First-principles data

Task: estimate the LDA result for yttrium monoaluminate (YAlO3) in R-3c, rhombohedral (remark: doubtful: it includes the strain energy of another functional's geometry).
Answer: total energy with respect to the Pm-3m structure -103.2 meV atom⁻¹